First-principles data

calcium cadmium zinc sulfide (CaCd2Zn2S5) (space group No. 160)
functional: LDA
formation energy per atom: -0.98 eV/atom